| compound | symmetry | case | method | remark | result |
|---|---|---|---|---|---|
| titanium niobium nitride Ti2NbN3 | #71 | (010) facet, 8.6 Å film | DFT-PBEsol | - | electronic density of states near the Fermi level (within about 0.2 eV) 0.523 states/eV per atom |
| Ge2C3 | #160 | two-dimensional crystal, 1 layer | rev-vdW-DF2 | - | electronic density of states near the Fermi level (within about 0.2 eV) 0.125 states/eV per atom |
| Mo3Ni | Pm-3m | (111) surface, 8.8 Å film | DFT-PBEsol | - | electronic density of states near the Fermi level (within about 0.2 eV) 1.243 states/eV per atom |
| rock-salt HfN | Fm-3m | (001) surface, 11.3 Å film | DFT-PBE | - | electronic density of states near the Fermi level (within about 0.2 eV) 0.308 states/eV per atom |
| iron aluminum boride Fe2AlB2 | #65 | (100) facet, 5.8 Å film | DFT (r2SCAN) | - | electronic density of states near the Fermi level (within about 0.2 eV) 0.535 states/eV per atom; electron spin polarization in an energy window around E_F -24.63 %; maximum atom-resolved spin moment 2.048 μ_B |
| InGaNAs | #156 | - | r²SCAN+rVV10 | - | electronic density of states near the Fermi level (within about 0.2 eV) 0.083 states/eV per atom |
| Co2Cu | C2/m | - | DFT-PBEsol | - | electronic density of states near the Fermi level (within about 0.2 eV) 0.885 states/eV per atom; electron spin polarization in an energy window around E_F -61.77 %; maximum atom-resolved spin moment 1.631 μ_B |
| (11-20)-oriented PdNiSeTe surface | #156 | 7.9 Å film | DFT-PBE | - | electronic density of states near the Fermi level (within about 0.2 eV) 0.612 states/eV per atom |
| Li-In-Ga compound Li3InGa | #160 | - | RPBE | - | electronic density of states near the Fermi level (within about 0.2 eV) 0.216 states/eV per atom; G_VRH 24.95 GPa; Hill-averaged Young's modulus 58.98 GPa; second-order elastic constant C11 81.05 GPa; second-order elastic constant C12 11.68 GPa; second-order elastic constant C13 3.50 GPa |
| (11-20)-oriented WC-type MoP surface | - | 11.2 Å film | DFT-PBEsol | - | electronic density of states near the Fermi level (within about 0.2 eV) 0.727 states/eV per atom |
| barium iridium oxide Ba2IrO4 | #139 | (001) facet, 13.1 Å film | optB88-vdW | - | electronic density of states near the Fermi level (within about 0.2 eV) 0.473 states/eV per atom |
| WTiO4 | Cmmm | (010) surface, 13.7 Å film | DFT (r2SCAN) | - | electronic density of states near the Fermi level (within about 0.2 eV) 0.658 states/eV per atom |
| (110)-oriented tetragonal MoSi2 surface | - | 11.4 Å film | DFT-PBE | - | electronic density of states near the Fermi level (within about 0.2 eV) 0.387 states/eV per atom |
| ZrPtSb2Br2 | #6 | - | rVV10 | - | electronic density of states near the Fermi level (within about 0.2 eV) 0.423 states/eV per atom |
| indium niobium silicide InNbSi2 | #160 | (11-20) facet, 3.4 Å film | DFT-PBEsol | doubtful | electronic density of states near the Fermi level (within about 0.2 eV) 0.406 states/eV per atom |
| Fe-Co-Ni compound FeCoNi2 | #47 | (110) facet, 6.0 Å film | DFT-PBE | - | electronic density of states near the Fermi level (within about 0.2 eV) 0.947 states/eV per atom; electron spin polarization in an energy window around E_F -68.65 %; maximum atom-resolved spin moment 2.792 μ_B |
| platinum nickel selenide PtNiSe2 | #160 | two-dimensional crystal, 2 layers | DFT (LDA) | - | electronic density of states near the Fermi level (within about 0.2 eV) 0.591 states/eV per atom |
| Cu-Sn compound CuSn4 | #68 | (110) facet, 5.6 Å film | DFT-PBEsol | - | electronic density of states near the Fermi level (within about 0.2 eV) 0.408 states/eV per atom |
| CuSe2 | Pa-3 | (001) surface, 9.0 Å film | DFT (LDA) | - | electronic density of states near the Fermi level (within about 0.2 eV) 0.647 states/eV per atom |
| (111)-oriented Co surface | #225 | 6.0 Å film | DFT-PBEsol | - | electronic density of states near the Fermi level (within about 0.2 eV) 1.269 states/eV per atom; electron spin polarization in an energy window around E_F -76.63 %; maximum atom-resolved spin moment 1.723 μ_B |
| ordered NiAs0.5Sb0.5 | #187 | - | DFT-PBE | - | electronic density of states near the Fermi level (within about 0.2 eV) 0.515 states/eV per atom; average Fermi velocity 5.873 10⁵ m/s |
| (11-20)-oriented AlB2-type CaGa2 surface | - | 10.8 Å film | DFT-PBE | - | electronic density of states near the Fermi level (within about 0.2 eV) 0.813 states/eV per atom |
| corundum-type Ti2O3 | - | - | DFT (LDA) | doubtful | electronic density of states near the Fermi level (within about 0.2 eV) 0.428 states/eV per atom |
| K-Hg compound KHg2 | #74 | (110) facet, 4.5 Å film | revPBE | doubtful | electronic density of states near the Fermi level (within about 0.2 eV) 0.288 states/eV per atom |